According to CCSD(T) with measured sublimation enthalpies and rev-vdW-DF2's formation energy of the solid, the reaction 5 Ti(N(CH3)2)4(g) + 3/2 Si3H8(g) → Ti5Si3(s) + 20 CH3NCH2(g) + 13 H2(g) + 3/2 SiH4(g) has an enthalpy of reaction at 298 K of 22.40 eV. At the LAK on r2SCAN geometries level, an O atom (bonded to 1 In, 1 Ga and 2 Zn; 2.51 Å from the defect) at interstitial H (charge -1; as H on metal; nearest metals Zn at 1.7 Å, In at 2.0 Å, Ga at 3.0 Å, In at 3.3 Å and Zn at 3.4 Å) in amorphous 3:2:1 indium-gallium-zinc oxide (remark: such values missed their lab check; a learned potential made the glass; usually not the lowest form at this charge; includes a lasting rearrangement of the glass) shows a ¹⁷O quadrupolar coupling constant C_Q of -3.36 MHz. At the r2SCAN+rVV10 level, a Hf atom (bonded to 4 I, and to 2 O of the surface) of intact adsorbed HfI4 on pristine monoclinic HfO2(-111) (adsorption density 0.76 nm⁻²) shows a min. Hf-I bond distance of 2.74 Å, a maximum Hf–I bond length of 3.01 Å, a closest Hf–O contact distance to the surface of 1.98 Å, a maximum Hf–O bond distance to the substrate of 2.10 Å and a vertical offset Δz from the highest non-H atom of the pre-adsorption surface of 1.4 Å. According to DFT (r2SCAN), an O atom (bonded to 2 In and 1 Ga; 2.97 Å from the defect) at interstitial H (charge -1; as H on metal; nearest metals In at 1.7 Å, In at 2.1 Å, In at 2.9 Å, Ga at 3.0 Å and In at 3.6 Å) in amorphous indium-gallium oxide (3:1 In:Ga) (remark: not checked against measurements; a learned potential made the glass; usually not the lowest form at this charge; includes a lasting rearrangement of the glass; without the cell's charged background, about 0.2 eV higher per unit of positive charge; with the core hole its sign may differ) has an initial-state O 1s binding energy relative to the average for oxygen in the defect-free film of -0.17 eV and an O 1s binding energy shift in the initial-state approximation, relative to the same atom without the defect of 0.03 eV. According to DD-r2SCAN, a Si substitutional on B complexed with a N vacancy in zinc-blende boron nitride (lowest-energy configuration for each charge state) (remark: not checked against measurements) has a relaxation volume ΔV_rel of the +1 charge state, Fermi energy at the valence band edge of 3.7 Å3, a defect relaxation volume in charge state +1 at EF = E_CBM of 4.3 Å3, a biaxial strain coefficient of the defect formation energy ((001) plane, tensile positive), lowest value over all orientations, charge state +1, Fermi energy at the valence-band edge of -214 meV/%, a maximum dE_f/dε over defect orientations for biaxial tensile strain in the (001) plane, q = +1, EF at the VBM of -118 meV/%, a strain sensitivity of the defect formation energy under [110] uniaxial tensile stress, signed minimum over orientations (q = +1, Fermi level at VBM) of -187 meV/% and a strain coefficient of the formation energy (tension positive) for uniaxial loading along [110] with free lateral relaxation, most positive over orientations, charge +1, Fermi level at EV of 19 meV/%. According to DD-PBE0 on HSE06 geometries, an Ag substitutional on Mg in magnesium oxide (MgO) [Fm-3m] (charge 0, spin 1/2, about D4h symmetry, nucleus: Mg with 6 O at 2.08 to 2.10 Å, 4.22 Å from the atom with the most spin, mean of 2 alike) has a CQ(²⁵Mg) of 0.70 MHz and a Voronoi spin population of the atom of 0.007 electrons. At the r2SCAN with semicore states level, an In atom (bonded to 5 O at 2.09 to 2.33 Å) in amorphous indium-gallium oxide (2:1 In:Ga) (non-defective cell, melt-quench realization 4) (remark: such values missed their lab check, which had only other elements; a learned potential made the glass) shows a nuclear quadrupole interaction constant C_Q(¹¹⁵In) of 432 MHz. At the LDA + Kubo-Greenwood on PBEsol geometries level, atomic site-swapping disorder in dicobalt silicide (Co2Si) [Pnma] (LRO parameter S = 0.51 (S = 1 ordered, S = 0 random), ferromagnetic starting moments, static lattice, direction-averaged) (remark: not checked against measurements; may be somewhat high, as the method gives the perfect crystal a resistivity too; unreliable and perhaps mostly an artifact, as the method gives even the perfect crystal a sizable resistivity; the host has few or slow carriers, so it may be off severalfold; any ferromagnetism of this host is weak, and may not be real; a cell changed shape, which a film might not allow) shows a ρ0↑ (↑ = spin parallel to the starting moments) of 240 μΩ·cm and a residual resistivity ρ_↓ of the spin channel antiparallel to the initial magnetic moments of 290 μΩ·cm. According to HSE06 on r2SCAN geometries, a Zn atom (bonded to 4 O; 2.87 Å from the defect) at an O vacancy (charge +2; the missing O was bonded to 2 Ga and 2 Zn; nearest metals Ga at 2.0 Å, Zn at 2.4 Å, Ga at 2.8 Å, Zn at 2.9 Å and Zn at 3.3 Å) in amorphous 1:4:1 indium-gallium-zinc oxide (remark: such values missed their lab check; a learned potential made the glass) has a ⁶⁷Zn quadrupole coupling C_Q (eQV_zz/h) of 20.5 MHz. At the HSE06 on r2SCAN+rVV10 geometries level, rock salt AlN with Hf on 2.08% of the cation sites and C on 2.08% of the anion sites (stress-free, one quasi-random Al47HfCN47 cell) (remark: not checked against measurements) shows a VBO vs. wurtzite phase, anion-site alignment of 0.63 eV and an E_CBM − E_CBM(wurtzite), aligned at the anions of 0.32 eV. According to ωB97M-V/SMD//B3LYP-D4, the wet-etch step in which H3PO4 in water breaks the Mo-O bond of the MoO3 cluster model MoO2(OH)-OMoO2OH (no further explicit waters, etchant at 1 mol/L, a path on which the metal first binds the new group) (remark: this method missed its lab check; includes the metal's uptake of water; the metal may hold too few waters; forms with a further bridge, which can be much lower, were left out) has a free energy of the pre-reaction complex with respect to the isolated reactants at 25 °C of 3.7 kJ mol⁻¹, a ΔG‡(TS1) vs. separated reactants (Mo–O formation, 25 °C) of 9.2 kJ mol⁻¹, a Gibbs free energy of the first intermediate (bond intact, new non-water ligand on the metal) relative to the separated reactants at 25 °C of -7.0 kJ mol⁻¹, a Gibbs free energy of the second transition state (H transfer) relative to the separated reactants at 25 °C of 26.5 kJ mol⁻¹, a second-intermediate free energy referenced to the free reactants (bond not yet broken, entering group other than water bonded to the metal, 25 °C) of 20.9 kJ mol⁻¹ and a ΔG(TS3, Mo–O cleavage) vs. separated reactants at 25 °C of 28.8 kJ mol⁻¹. According to HISS, a Sb substitutional on Si complexed with a Si vacancy in zinc-blende SiGe (alloy with ordered site occupancy, spin-only moment 0 μ_B at charge state +1, 1 μ_B at charge state 0) (remark: the same atoms are lower as another defect; the spin is unsure; this method missed its lab check) has an E(+/0) - E_VBM of 0.39 eV and a donor ionization energy (+/0) of 0.97 eV.